DFT results

At the LAK on r2SCAN geometries level, a Ga atom (neighbours O at 1.82, 1.84 and 1.88 Å; nearest metal Ga at 2.85 Å; 1.9 Å from the defect) with the most spin in its sphere at an O vacancy (charge +1; the missing O was bonded to 3 Ga; nearest metals Ga at 1.7 Å, Ga at 1.9 Å, Ga at 2.2 Å, Ga at 3.4 Å and Ga at 3.5 Å) in amorphous multicomponent oxide with In, Ga and Zn cations in a mole ratio of 1:3:2 (remark: not checked against measurements; a learned potential made the glass; the isotropic part lacks core polarization; this form is never the stable one in HSE06) shows a Ga-69 isotropic HFCC of 1485 MHz, a ⁶⁹Ga principal hyperfine coupling (smallest in magnitude) of 1415 MHz, an intermediate-magnitude principal value of the ⁶⁹Ga hyperfine tensor of 1419 MHz and a ⁶⁹Ga hyperfine coupling Azz (largest-magnitude principal value) of 1622 MHz. At the HSE06 on r2SCAN geometries level, a Ga atom (neighbours O at 1.85, 1.89, 2.01 and 2.16 Å; nearest metal In at 3.00 Å; 1.78 Å from the defect) with the most spin in its sphere at an O vacancy (charge +1; the missing O was bonded to 1 In, 1 Ga and 1 Zn; nearest metals Ga at 1.8 Å, In at 2.3 Å, Zn at 2.6 Å, Ga at 3.4 Å and Zn at 3.5 Å) in amorphous multicomponent oxide with In, Ga and Zn cations in a mole ratio of 2:1:1 (remark: not checked against measurements; a learned potential made the glass; it may ionize in a larger cell; this method's Ga and In couplings were 30 to 70% too small in two measured radicals; the isotropic part lacks core polarization; this form is never the stable one in HSE06) shows a Ga-69 isotropic HFCC of 1863 MHz, a ⁶⁹Ga principal hyperfine coupling (smallest in magnitude) of 1809 MHz, an intermediate-magnitude principal value of the ⁶⁹Ga hyperfine tensor of 1811 MHz and a ⁶⁹Ga hyperfine coupling Azz (largest-magnitude principal value) of 1971 MHz. According to r2SCAN meta-GGA, a Ga atom (neighbours O at 1.87, 1.93, 1.98 and 2.02 Å; H at 1.79 Å; nearest metal Ga at 2.83 Å; 1.74 Å from the defect) at an O vacancy holding one H (charge 0; as H on metal; the missing O was bonded to 3 Ga; nearest metals Ga at 1.7 Å, Ga at 1.7 Å, Ga at 2.0 Å, Ga at 3.3 Å and Zn at 3.4 Å) in a-GaZnO (Ga:Zn = 2:1) (remark: not checked against measurements; a learned potential made the glass; this method's Ga and In couplings were 30 to 70% too small in two measured radicals; the isotropic part lacks core polarization; this form is never the stable one in HSE06) has a Ga-69 isotropic HFCC of 100 MHz, a ⁶⁹Ga principal hyperfine coupling (smallest in magnitude) of 85.0 MHz, an intermediate-magnitude principal value of the ⁶⁹Ga hyperfine tensor of 87.0 MHz and a ⁶⁹Ga hyperfine coupling Azz (largest-magnitude principal value) of 128 MHz. According to HSE06 on r2SCAN geometries, a Ga atom (neighbours O at 1.85, 1.85 and 1.87 Å; H at 1.59 Å; nearest metal Ga at 2.98 Å; 1.59 Å from the defect) at an O vacancy holding two H (charge +1; as one H on metal and a hydroxyl; the missing O was bonded to 3 Ga; nearest metals Ga at 1.9 Å, Ga at 1.9 Å, Ga at 2.5 Å, Ga at 3.3 Å and Ga at 3.5 Å) in amorphous Ga2O3 (remark: not checked against measurements; a learned potential made the glass; this method's Ga and In couplings were 30 to 70% too small in two measured radicals; the isotropic part lacks core polarization; this form is never the stable one in HSE06) has a Ga-69 isotropic HFCC of 113 MHz, a ⁶⁹Ga principal hyperfine coupling (smallest in magnitude) of 109 MHz, an intermediate-magnitude principal value of the ⁶⁹Ga hyperfine tensor of 109 MHz and a ⁶⁹Ga hyperfine coupling Azz (largest-magnitude principal value) of 120 MHz. At the r2SCAN meta-GGA level, a Ga atom (neighbours O at 1.81, 1.82 and 1.90 Å; nearest metal Zn at 2.78 Å; 1.78 Å from the defect) with the most spin in its sphere at an O vacancy (charge +1; the missing O was bonded to 1 In, 2 Ga and 1 Zn; nearest metals Ga at 1.8 Å, In at 1.9 Å, Ga at 2.1 Å, Zn at 2.5 Å and Zn at 3.5 Å) in amorphous multicomponent oxide with In, Ga and Zn cations in a mole ratio of 1:2:1 (remark: not checked against measurements; a learned potential made the glass; this method's Ga and In couplings were 30 to 70% too small in two measured radicals; the isotropic part lacks core polarization; this form is never the stable one in HSE06) shows a Ga-69 isotropic HFCC of 958 MHz, a ⁶⁹Ga principal hyperfine coupling (smallest in magnitude) of 892 MHz, an intermediate-magnitude principal value of the ⁶⁹Ga hyperfine tensor of 900 MHz and a ⁶⁹Ga hyperfine coupling Azz (largest-magnitude principal value) of 1082 MHz. According to HSE06 on r2SCAN geometries, a Ga atom (neighbours O at 1.83, 1.84 and 1.88 Å; nearest metal Zn at 2.92 Å; 1.84 Å from the defect) with the most spin in its sphere at an O vacancy (charge +1; the missing O was bonded to 1 In, 1 Ga and 2 Zn; nearest metals Ga at 1.8 Å, In at 2.0 Å, Zn at 2.1 Å, Zn at 2.1 Å and Zn at 3.5 Å) in amorphous multicomponent oxide with In, Ga and Zn cations in a mole ratio of 1:3:6 (remark: not checked against measurements; a learned potential made the glass; this method's Ga and In couplings were 30 to 70% too small in two measured radicals; the isotropic part lacks core polarization; this form is never the stable one in HSE06) has a Ga-69 isotropic HFCC of 1861 MHz, a ⁶⁹Ga principal hyperfine coupling (smallest in magnitude) of 1794 MHz, an intermediate-magnitude principal value of the ⁶⁹Ga hyperfine tensor of 1795 MHz and a ⁶⁹Ga hyperfine coupling Azz (largest-magnitude principal value) of 1994 MHz. According to HSE06 on r2SCAN geometries, a Ga atom (neighbours O at 1.88, 1.89, 1.89, 1.93 and 2.06 Å; nearest metal Ga at 2.97 Å; 4.84 Å from the defect) at an O vacancy (charge +1; the missing O was bonded to 3 Ga; nearest metals Ga at 1.8 Å, Ga at 2.2 Å, Ga at 2.4 Å, Ga at 3.4 Å and Ga at 3.5 Å) in a-InGaO (In:Ga = 1:5) (remark: not checked against measurements; a learned potential made the glass; this method's Ga and In couplings were 30 to 70% too small in two measured radicals; the isotropic part lacks core polarization; this form is never the stable one in HSE06) has a Ga-69 isotropic HFCC of 16.3 MHz, a ⁶⁹Ga principal hyperfine coupling (smallest in magnitude) of 14.6 MHz, an intermediate-magnitude principal value of the ⁶⁹Ga hyperfine tensor of 15.1 MHz and a ⁶⁹Ga hyperfine coupling Azz (largest-magnitude principal value) of 19.2 MHz. At the r2SCAN meta-GGA level, a Ga atom (neighbours O at 1.84, 1.84, 1.89 and 2.08 Å; nearest metal Ga at 2.89 Å; 2.14 Å from the defect) at an O vacancy (charge +1; the missing O was bonded to 1 In, 1 Ga and 1 Zn; nearest metals In at 2.0 Å, Ga at 2.1 Å, Zn at 2.2 Å, Ga at 3.3 Å and Ga at 3.7 Å) in amorphous multicomponent oxide with In, Ga and Zn cations in a mole ratio of 1:4:1 (remark: not checked against measurements; a learned potential made the glass; this method's Ga and In couplings were 30 to 70% too small in two measured radicals; the isotropic part lacks core polarization; this form is never the stable one in HSE06) shows a Ga-69 isotropic HFCC of 165 MHz, a ⁶⁹Ga principal hyperfine coupling (smallest in magnitude) of 152 MHz, an intermediate-magnitude principal value of the ⁶⁹Ga hyperfine tensor of 154 MHz and a ⁶⁹Ga hyperfine coupling Azz (largest-magnitude principal value) of 188 MHz.